{"compound": "a shorted capacitor of wurtzite Al0.67Sc0.33N (0001) between Mo(110) electrodes", "system": "8 cation planes thick, ordered alloy with zigzag chains of the rarer cation, bcc Mo strained to fit the film, abrupt single-domain model, with Hf in place of all the outermost cations at its top interface, polarized away from the top interface", "method": "HSE06 band edges on the r²SCAN+rVV10 line-up", "remark": "this method missed its lab check", "n-type Schottky barrier with polarisation pointing away from the interface [eV]": 1.28, "EC − EF at the interface that the polarisation points towards [eV]": 1.76, "hole barrier height for polarization directed away from the interface [eV]": 2.95, "φBp at the interface where P points from the film into the electrode [eV]": 2.46}